optB88-vdW//rev-vdW-DF2 gives the reaction AlH2(EtCp)* → AlH(EtCp)* + H* on Al-terminated Ni2Al3(10-11) (remark: this method puts whole depositions too far uphill; an adsorbate's ring lies on the surface, and has nearly left its metal) a reaction energy at infinite separation of the adsorbed species of 0.02 eV.

HSE06-D3(BJ)//r2SCAN+rVV10 gives the reaction SiH2Cl* → SiH2* + Cl* (decomposition of an adsorbed fragment; the group's Cl moves to a surface Ge atom that is three or more bonds from its site, and its Si atom bonds to a surface Ge atom that is two bonds from its site) at the two atoms of one dimer (Ge-SiH2Cl and Ge-Cl) on otherwise clean germanium(001)-2×1, strained by −3.0% in-plane (periodic surface cell, 2.41 nm²) (remark: not checked against measurements; a state with two lone dangling bonds may have a lower, spin-polarized form; other bonds change too; the reference surface relaxed to a lower form) an energy of reaction of 0.64 eV.